First-principles data

[transition-state theory on r2SCAN+rVV10 (no better than guessing on published processes)] Ru(0001), with a full layer of H in fcc hollows versus methylated amorphous SiO2 (a model of SiOCH), with 2.8 Si-CH3 and 1.4 OH per nm², initial uptake of bis(ethylcyclopentadienyl)ruthenium after the inhibitor (dimethylamino)trimethylsilane (100 Pa; a full layer wherever it stays), precursor pressure at the surface 10 Pa (remark: this method missed its lab check on sticking probabilities; first steps on ideal surfaces, not a film's selectivity; one patch of a glass that a learned potential made; the slab may have a lower form; this approach missed its lab check on selectivity; uptake on H-covered Ru may be too high): log10 of the uptake rate on H-covered Ru over that on SiOCH (150 °C) = 15.6, log10 of the uptake rate on H-covered Ru over that on SiOCH (250 °C) = 11.6, log10 of the uptake rate on H-covered Ru over that on SiOCH (350 °C) = 9.1